| Formula | Symmetry | System | Functional | Remark | Result |
|---|---|---|---|---|---|
| ErPdSb | F-43m | - | WC | - | maximum local spin moment 2.643 μ_B |
| CdMnTe₂ | Pmm2 | constrained to the CdZnTe₂ lattice | r2SCAN+rVV10 | - | maximum local spin moment 4.537 μ_B |
| Ba₂V₃O₉ | P2₁ | +0.75% uniaxial deformation along [001] | HSEsol | - | maximum local spin moment 0.772 μ_B |
| NiPtO₃ | R3̄ | - | TASK | - | maximum local spin moment 1.676 μ_B |
| SrVF₆ | R3̄m | biaxially strained by +1% in the (112̄0) plane | r2SCANh | - | maximum local spin moment 0.834 μ_B; energy difference ΔE with respect to the unstrained lattice -1.004 meV per atom; average in-plane stress (tensile positive) 0.285 GPa |
| RuCuBi₂O₆ | R3 | - | HISS | not the ground state | maximum local spin moment 1.792 μ_B |
| Cs₂KMoBr₆ | Fm3̄m | - | HSEsol | - | maximum local spin moment 2.366 μ_B |
| Rb₂NaCe₃S₆ | C2/m | - | DFT-r2SCAN | - | maximum local spin moment 0.996 μ_B; mixing energy relative to RbCeS₂ and NaCeS₂ in the R3̄m structure 27.17 meV per atom |
| GdRbS₂ | R3̄m | - | B1WC | - | maximum local spin moment 6.847 μ_B |
| Cs₂KMoBrF₅ | I4mm | biaxially strained by +1.5% in the (001) plane | DFT-PBEsol | - | maximum local spin moment 1.870 μ_B; energy difference ΔE with respect to the unstrained lattice 1.359 meV per atom; average in-plane stress (tensile positive) 0.617 GPa |
| CaFeO₄ | I4̄ | constrained to the CaRuO₄ lattice | DFT-PBEsol | - | maximum local spin moment 1.176 μ_B |
| LiSrCuF6 | P312 | +0.75% uniaxial strain along [1-100] | DFT-PBEsol | - | maximum local spin moment 1.129 μ_B; energy difference ΔE with respect to the unstrained lattice 0.122 meV per atom; σ_uniaxial (tensile > 0) 0.397 GPa |
| MnPbO₃ | R3̄ | - | SCAN | - | maximum local spin moment 2.670 μ_B |
| CsCuAlF6 | C2 | on the lattice of CsAgAlF6 | r2SCAN+rVV10 | - | maximum local spin moment 0.789 μ_B |
| SrCo₂O₃ | Cmmm | - | HSE12s | doubtful: the cell isn't fully relaxed | maximum local spin moment 2.641 μ_B |
| GdAsO4 | I41/amd | +3.38% shear strain between [110] and [001] | DFT-r2SCAN | - | maximum local spin moment 6.934 μ_B; energy difference ΔE with respect to the unstrained lattice 2.824 meV per atom; shear component of the stress tensor 1.974 GPa |